Calculated properties

Ba5MnN5 (space group C2/m, #12) was studied in r2SCAN meta-GGA, where its ⟨V_Bader⟩(Ba) equals 32.9 Å³, its ⟨V_Bader⟩(Mn) equals 7.9 Å³ and its ⟨V_Bader⟩(N) equals 18.1 Å³.
γ-NH4I was studied in r2SCAN+rVV10, where its ⟨V_Bader⟩(N) equals 16.1 Å³, its ⟨V_Bader⟩(H) equals 3.3 Å³ and its ⟨V_Bader⟩(I) equals 50.2 Å³.
Ca2Rh4ZnGe3 (space group P-4m2, #115) was studied in r2SCAN meta-GGA, where its ⟨V_Bader⟩(Ca) equals 13.3 Å³, its ⟨V_Bader⟩(Rh) equals 21.2 Å³, its ⟨V_Bader⟩(Zn) equals 14.0 Å³ and its ⟨V_Bader⟩(Ge) equals 17.2 Å³.
Within r2SCAN+rVV10, C9H5F3Hg (space group P212121, #19) is found to have a ⟨V_Bader⟩(Hg) of 27.2 Å³, a ⟨V_Bader⟩(C) of 11.6 Å³, a ⟨V_Bader⟩(H) of 6.6 Å³ and a ⟨V_Bader⟩(F) of 15.0 Å³.
ScMgNiRh (space group P4mm, #99) was studied in r2SCAN meta-GGA, where its ⟨V_Bader⟩(Sc) equals 10.2 Å³, its ⟨V_Bader⟩(Mg) equals 5.5 Å³, its ⟨V_Bader⟩(Ni) equals 21.0 Å³ and its ⟨V_Bader⟩(Rh) equals 24.1 Å³.
Y2CuAg (space group Fm-3m, #225) was studied in r2SCAN meta-GGA, where its ⟨V_Bader⟩(Y) equals 17.0 Å³, its ⟨V_Bader⟩(Cu) equals 25.9 Å³ and its ⟨V_Bader⟩(Ag) equals 29.6 Å³.
CaRhBi2 (space group P4/nmm, #129) was studied in r2SCAN+rVV10, where its ⟨V_Bader⟩(Ca) equals 14.3 Å³, its ⟨V_Bader⟩(Rh) equals 21.6 Å³ and its ⟨V_Bader⟩(Bi) equals 32.7 Å³.
CsRbHfO3 (space group C2/c) was studied in r2SCAN meta-GGA, where its ⟨V_Bader⟩(Cs) equals 36.4 Å³, its ⟨V_Bader⟩(Rb) equals 24.6 Å³, its ⟨V_Bader⟩(Hf) equals 11.7 Å³ and its ⟨V_Bader⟩(O) equals 18.2 Å³.